## α-quartz SiO2(0001) with 9.7 F per nm², etch step (*O)2SiF2 + HF(g) + HF(g) → (*O)SiF3 + *OH + HF(g) (HF breaking the Si-O back bond, with a second HF as the proton's relay), 1.44 nm² cell
HSE06-D3(BJ)//r²SCAN+rVV10 with a ωB97M-V cluster correction results
remark: not checked against measurements; a better way to the gas may need less
energy required to desorb the volatile reaction product: 0.25 eV